Computed values

## ordered SrRu₂SiAs₀.₅P₀.₅ (Amm2, No. 38)
r2SCAN results
D(E) averaged from about 0.2 eV below to about 0.2 eV above EF: 0.451 states/eV per atom

## YIrP2 (I-4m2)
PBEsol results
D(E) averaged from about 0.2 eV below to about 0.2 eV above EF: 0.450 states/eV per atom
⟨vF⟩: 4.535 10⁵ m/s
VRH shear modulus G: 67.27 GPa
Young's modulus (Voigt–Reuss–Hill average): 175.0 GPa
elastic stiffness coefficient c11: 192.0 GPa
elastic stiffness coefficient c12: 103.9 GPa